Computed values

Task: estimate the HSE06+rVV10 on r2SCAN+rVV10 geometries result for lone tantalum atom on a free-standing one-layer 1H-MoS2 membrane with a top-side S vacancy dimer (remark: not checked against measurements; from below, a trap on the path costs more to leave; leaving the opening costs more).
Answer: E_b(top→bottom) through the sheet, referenced to the landing site 2.90 eV

Q: What does LAK with a full core hole on r2SCAN geometries give for an O atom (neighbours In at 2.12 Å (which has 6 O), In at 2.14 Å (5 O), In at 2.20 Å (6 O), Zn at 2.26 Å (5 O)) in amorphous InGaZnO_x (In/Ga/Zn molar ratio 4/2/3) (pristine, quenched model 4, 1 eV broadening, energies calibrated against the measured ZnO peak) (remark: not checked against measurements; a learned potential made the glass)?
A: The O K-edge XANES peak height (absolute cross section, peak 1 of 2) is 0.97 Mb and the oxygen K-edge photoabsorption cross section at peak 2 of 2 is 0.73 Mb.

Task: estimate the optB88-vdW//rev-vdW-DF2 result for Ti7Br16 (space group Pnnm) (remark: not checked against measurements; has imaginary modes; open d shells are described poorly without a U).
Answer: heat of formation at 298 K from solid titanium and Br2 gas at 1 bar, with harmonic phonons -1.482 eV per atom

Task: estimate the rev-vdW-DF2 result for surface-bound SiH3CH3 on silicon-terminated C54-TiSi2(111) (remark: this method missed its lab check).
Answer: adsorption energy E_ads (negative = bound) -0.43 eV and formation energy referenced to gas-phase CH4, SiH4 and H2 -0.19 eV

Task: estimate the r2SCAN with HSE06 band edges result for Mo on Al's site in GaAl3P4 (space group P-43m) (an ordered alloy) (remark: such peaks were too low in GaN).
Answer: emission peak energy for radiative hole capture in charge state 0 1.28 eV

Q: What does rev-vdW-DF2 on r2SCAN+rVV10 geometries give for the reaction Si-O + NH3 → Si-NH2 + H-O of one molecule with one Si-O bond in Al2SiO5 in non-crystalline form (for one 1.57 Å bond taken as typical, with O (linking 1 Si and 1 Al at 162°) displaced from the attacked Si (4-fold coordinated by O)) (remark: the same calculation in r2SCAN+rVV10 missed its lab check on reaction energies; a learned potential made the glass; other bonds change too; the search is unsure in glasses with a metal; the attacked bond doesn't fully break)?
A: The E(product) − E(empty glass) − E(free molecule) is 1.00 eV.

Q: What does RPBE on rescaled rev-vdW-DF2 geometries give for C/Pd(111) (C at 1.7 at./nm², strongest binding site) (remark: the same calculation in rev-vdW-DF2 missed its lab check on pure metals)?
A: The adsorption energy of carbon with respect to gaseous CH4 less 2 H2 (negative values are exothermic) is 2.11 eV.

Task: estimate the DFT-PBEsol result for Hf0.5Zr0.5O2:La,Ga (antipolar Pbca, La = 3.12% of cations, Ga = 3.12% of cations, compensating V_O = 1.56% of O sites) (unstressed, disorder represented by a single Hf15Zr15LaGaO63 quasirandom cell) (remark: not checked against measurements).
Answer: pseudocubic lattice parameter, shortest axis 5.010 angstrom, median of the three pseudocubic lattice parameters 5.072 angstrom and largest pseudocubic lattice parameter 5.233 angstrom

Task: estimate the HSE06-D3(BJ)//r2SCAN+rVV10 result for the reaction SiH2(g) + H* → SiH3* (insertion in a surface bond) at a surface Si atom on H-covered Si(110) (1.25 nm² cell) (remark: not checked against measurements; a structure isn't fully relaxed).
Answer: adsorption energy before reaction (negative if bound) -1.22 eV and product energy referenced to the separated reactants -2.95 eV

Q: What does HSE06 on r2SCAN geometries give for an H atom (neighbours Ga at 1.72 Å (which has 4 O), In at 1.97 Å (4 O); nearest O at 2.45 and 2.48 Å) at interstitial H (charge -1; as H on metal; nearest metals Ga at 1.7 Å, In at 2.0 Å, In at 2.7 Å, Ga at 3.1 Å and Ga at 3.1 Å) in amorphous InGaZnO4 (cooled at 270 K/ps) (remark: such values missed their lab check, which had only other elements; a learned potential made the glass; usually not the lowest form at this charge)?
A: The ²H quadrupolar coupling constant (C_Q) is 0.075 MHz and the EFG asymmetry parameter η is 0.06.

Task: estimate the DFT-HSE06 result for wurtzite Al0.83Sc0.17N with La on 4.17% of the cation sites (stress-free, one quasi-random Al38Sc8La2N48 cell) (remark: the same calculation in r2SCAN+rVV10 missed its lab check).
Answer: high-frequency dielectric constant perpendicular to the c axis 4.66 and optical dielectric constant along the c-axis 4.79

Task: estimate the rev-vdW-DF2//r2SCAN+rVV10 result for the reaction Sn* + F* + HNMe2(g) → Sn(NMe2)* + HF(g) at a top Sn atom (originally bonded to 6 F) on SnF4(001) slab (1.65 nm² surface cell) (remark: not checked against measurements).
Answer: ΔE_uptake of the ligand -0.07 eV

Q: What does RPBE//rev-vdW-DF2 give for the CHC adsorbate on Ir(211) (remark: the same calculation in rev-vdW-DF2 missed its lab check)?
A: The formation energy ΔE_f with respect to gaseous CH4 and H2 is 2.25 eV.

Q: What does r2SCAN+rVV10 give for one V atom on free-standing pristine monolayer 1T-TiS2 (at the transition state for passing through)?
A: The structural deformation energy of the sheet is 4.52 eV.

Task: estimate the r2SCAN+rVV10 result for one CH4 molecule in Si36N22C28H54 model of a-SiCN:H at 39 at% H (most stable site in a single supercell, center 2.33 Å from the nearest unperturbed host atom, shortest guest–host distance d(H–H) = 2.15 Å) (remark: not checked against measurements; the glass is a bond-switching model).
Answer: ΔE_sol (free gas → dissolved state, negative if exothermic) -0.22 eV and solution-energy zero-point correction ΔE_ZPE 0.07 eV

Task: estimate the B2GP-PLYP-D3(BJ)//ωB97X-D3(BJ) result for the gas-phase dissociation InMeF2 → InF2 + CH3 (remark: not checked against measurements).
Answer: energy required to break the bond at T = 0 K 2.67 eV

Q: What does harmonic transition-state theory on r2SCAN+rVV10//rev-vdW-DF2 give for the reaction Ti(N(CH3)2)2Cl2* + Al(N(CH3)2)2* → Al(N(CH3)2)2Cl* + Ti(N(CH3)2)2Cl* on Al-terminated γ-TiAl(110) (remark: the same calculation in rev-vdW-DF2 missed its lab check on barriers; the energy of spin polarization is rev-vdW-DF2's; close to its periodic image, so may depend on the cell's size; a lower minimum lies just before the saddle; the slab's lower magnetic state isn't used)?
A: The log₁₀(k_1/s⁻¹), forward step, per site with θ = 1 for each adsorbed reactant, T = 200 °C is 6.8, the log₁₀(k_1/s⁻¹), forward step, per site with θ = 1 for each adsorbed reactant, T = 300 °C is 7.9 and the log₁₀(k_1/s⁻¹), forward step, per site with θ = 1 for each adsorbed reactant, T = 400 °C is 8.7.

Q: What does DFT (LDA) give for Ti-doped t-HfO2 (P42/nmc, 6.25% Ti on cation sites) (polar-phase (111) in-plane lattice, ε_∥ = -2%, this phase in its lowest-energy epitaxial orientation, single quasirandom Hf30Ti2O64 supercell) (remark: not checked against measurements; the tetragonal cell is distorted, and is tetragonal only on average)?
A: The pseudocubic lattice parameter, shortest axis is 5.045 angstrom, the median of the three pseudocubic lattice parameters is 5.050 angstrom and the largest pseudocubic lattice parameter is 5.180 angstrom.

Task: estimate the LDA on r2SCAN+rVV10 geometries result for a vacuum-separated Hf0.5Zr0.5O2 (101) slab containing 5 cation planes and constructed from the tetragonal structure (space group P42/nmc) (indices in the a, b, c = 3.6, 3.6, 5.2 Å setting, Hf/Zr alternating plane by plane, after adsorption of 3 NH3 per side per 45 Å² cell) (remark: not checked against measurements; it may have no barrier to the lower form; only metastable).
Answer: E_surf (mean of both faces, relative to the crystal and free NH3 at 0 K) 0.14 J m-2, E_rel w.r.t. monoclinic P21/c bulk and NH3(g) at 0 K 123.7 meV per cation and E_ads per NH3 on the clean slab (negative if exothermic) -1.224 eV

Q: What does DFT-HSE06 give for the vacancy–H complex (Vac_Zn–H_i) in sphalerite (zinc monosulfide) (minimum-energy configuration at every charge state) (remark: not checked against measurements)?
A: The lowest principal elastic dipole moment at charge -1 and E_F = E_v (positive sign: defect expands the lattice) is -3.2 eV, the median eigenvalue of P_ij for q = -1 and E_F = E_v (positive = lattice expansion) is -1.1 eV and the highest elastic dipole principal value for the defect with charge -1, Fermi level at the top of the valence band (expansion positive) is -1.1 eV.

Task: estimate the BEEF-vdW on rev-vdW-DF2 geometries result for an ordered monolayer of the phosphonic acid C11H25O4P (R-PO(OH)2 → RPO3H* + H*, R = 11-hydroxyundecyl, H* on a surface anion) on bare anatase TiO2(101) (2.58 molecules per nm², 1 per cell) (remark: not checked against measurements).
Answer: reaction energy per molecule relative to the uncoated surface and gas-phase molecules (negative = favorable) -2.37 eV

Task: estimate the r2SCAN+rVV10 result for TaCl5 adsorbed on a full inhibitor layer of aniline (bound by aniline → C6H6N* + ½ H2; 2.6 per nm²), less one molecule per cell, on clean Mo(110) (1.54 nm² supercell) (remark: not checked against measurements).
Answer: E_ads of the molecule (negative = bound) -3.87 eV

Q: What does ωB97M-V//ωB97X-D3(BJ) give for the gas-phase dissociative electron attachment e⁻ + CoI2 → CoI + I⁻ (remark: not checked against measurements)?
A: The thermodynamic energy threshold E_thr at 0 K is -0.18 eV.

Task: estimate the CCSD(T)//ωB97X-D3(BJ) result for the gas-phase EI fragmentation IrClBr3 + e⁻ → [IrClBr2]⁺ + Br + 2e⁻ (remark: not checked against measurements; a ground state's spin is unsure).
Answer: thermodynamic energy threshold E_thr at 0 K 11.02 eV

Q: What does RPBE give for Ag migration by the vacancy mechanism in Cu (space group Fm-3m) (path: the lowest for long-range travel, on Cu's site, paired with a vacancy of Cu)?
A: The diffusion barrier is 0.70 eV.

Task: estimate the DFT-r2SCAN result for Ni-site P at the coincidence interface of NiAl(110) on O-terminated α-quartz SiO2(0001) (1 solute per 1.74 nm², 15:8 surface unit cell match, twist angle 30°, SiO2 strain 2.9% and 0.8%) (remark: not checked against measurements; an idealized interface, with no sites tried inside the SiO2; the partner has distorted).
Answer: solute binding energy at the most stable site relative to a substitutional site in bulk NiAl, negative if bound -3.87 eV

Q: What does PBEsol + Kubo-Greenwood give for randomly distributed substitutional Al on Ti sites in trititanium aluminide (space group P6_3/mmc) (6.2 defects per 100 lattice sites, i.e. 8% of the Ti sublattice, static lattice, directionally averaged) (remark: not checked against measurements; unreliable and perhaps mostly an artifact, as the method gives even the perfect crystal a sizable resistivity; the host has few or slow carriers, so it may be off severalfold)?
A: The residual electrical resistivity is 186 micro-ohm cm and the residual electrical resistivity normalized by defect concentration is 30 μΩ cm per % of sites.

Q: What does HISS give for ordinary Ge–Ge bond in the vicinity of the Ge(001)/GeO2 interface (1.1 Å into the Ge from interface 1, total charge 0, reaction: Ge-Ge + H2 → Ge-H + H-Ge) (remark: one path at one site in one model; not checked against measurements)?
A: The ΔE_TS vs. neutral site + H2(g) is 3.16 eV and the energy of the final state with respect to the neutral site plus free H2 is 1.32 eV.

Q: What does r2SCAN+rVV10 give for W on Mo's site beside O on S's site in free-standing monolayer 2H-MoS2?
A: The stable charge state at midgap Fermi level is 0.00 e.

Q: What does transition-state theory on RPBE//r2SCAN+rVV10 give for the ligand transfer F* + HCl → Cl* + HF, which hands Cl to a top Hf atom (originally bonded to 5 F and 1 O) on amorphous HfO2 with 6.7 F/nm² (1.19 nm² surface cell) (remark: r2SCAN+rVV10 missed its lab check on barriers; a lower path may exist; one patch of a glass that a learned potential made; the barrier may be largely the molecule's release from another site; the products lie above the transition state; the surface is metastable, as it has a lower form)?
A: The log10 of the pseudo-first-order rate constant in s⁻¹ per free site, from the gas at 1 Torr and 150 °C is -2.7, the log10 of the pseudo-first-order rate constant in s⁻¹ per free site, from the gas at 1 Torr and 250 °C is -1.7 and the log10 of the pseudo-first-order rate constant in s⁻¹ per free site, from the gas at 1 Torr and 350 °C is -1.0.

Q: What does DFT-PBEsol give for α-PbO2-type TiO2 with 1 Be for Ti and 2 Sb for Ti in 8 formula units (lowest arrangement found, stress-free) (remark: the same calculation in r2SCAN+rVV10 missed its lab check; the rutile cell is partly reconstructed; the α-PbO2-type cell is partly reconstructed; these methods wrongly put other TiO2 phases below rutile; the α-PbO2-type cell's phonons weren't tested)?
A: The total-energy difference (this phase minus rutile) is 6.7 meV per formula unit.

Q: What does HSE06 on r2SCAN+rVV10 geometries give for P42/nmc-phase Hf0.5Zr0.5O2 with 12.5% Al and 6.25% Ge cation substitution, compensated by vacancies on 3.12% of the O sites (unstressed, disorder represented by a single Hf13Zr13Al4Ge2O62 quasirandom cell) (remark: not checked against measurements; the tetragonal cell is distorted, and is tetragonal only on average)?
A: The calculated bandgap energy (counting any defect levels) is 5.52 eV.